DFT results

C7H3O2N2Cl [No. 2]; HSE06 hybrid DFT; computed Eg (direct): 3.78 eV; computed Eg (with SOC): 3.73 eV
cadmium zinc chloride CdZn2Cl6 [No. 15]; r2SCAN+rVV10; average Bader charge of Cd: 1.22 e; average Bader charge of Zn: 1.17 e; average Bader charge of Cl: -0.59 e
intermetallic MgSn [No. 166]; r2SCAN meta-GGA; computed Eg (with SOC): 0.00 eV
intermetallic TiPtAuZn [No. 216]; r2SCAN meta-GGA; DOS at EF: 0.66 per eV per atom
intermetallic MnPd3Al [No. 63]; r2SCAN meta-GGA; resistivity × MFP, worst axis: 23.0 ×10⁻¹⁶ Ω m²
strontium cobalt ruthenium germanide Sr2Co3RuGe4 [No. 115]; r2SCAN meta-GGA; plasma frequency ωp: 2.56 eV; root-mean-square Fermi velocity: 3.56 ×10⁵ m/s; λ × ρ0: 28.8 ×10⁻¹⁶ Ω m²; smallest principal plasma frequency: 2.45 eV; maximum plasma energy ħω_p: 2.78 eV; resistivity scaling figure of merit ρλ for the best axis: 27.2 ×10⁻¹⁶ Ω m²
intermetallic In2Bi [No. 71]; r2SCAN+rVV10; Fermi-level DOS including spin-orbit effects: 0.51 per eV per atom
CsPb2MoF8 [P-1]; HSE06 hybrid DFT; computed energy band gap: 3.31 eV